Simulation summary

a free-standing (001) film of 6 cation layers cut from polar orthorhombic (Pca21) ZrO2, polar axis c, with 1 × (NH2⁻ added on the positive face and H⁺ added on the negative face) per 27 Å² cell; r²SCAN+rVV10 (remark: not checked against measurements); CN_eff (cation layer 1 from the polarization's positive face) 5.4; CN_eff (cation layer 2 from the polarization's positive face) 6.8; CN_eff (cation layer 3 from the polarization's positive face) 6.7; CN_eff (cation layer 4 from the polarization's positive face) 6.8; CN_eff (cation layer 5 from the polarization's positive face) 6.6; CN_eff (cation layer 6 from the polarization's positive face) 5.7
free-standing (010) slab of polar orthorhombic (Pca21) HfO₂ with 6 cation layers, peroxide-type oxygen adsorption on both sides, 2 O per side per 26 Å² cell, polar c-axis; r²SCAN+rVV10 (remark: not checked against measurements); ECN of cation layer 1 from the higher-vacuum-level face 6.5; ECN of cation layer 2 from the higher-vacuum-level face 6.7; ECN of cation layer 3 from the higher-vacuum-level face 6.8; ECN of cation layer 4 from the higher-vacuum-level face 6.8; ECN of cation layer 5 from the higher-vacuum-level face 6.5; ECN of cation layer 6 from the higher-vacuum-level face 7.4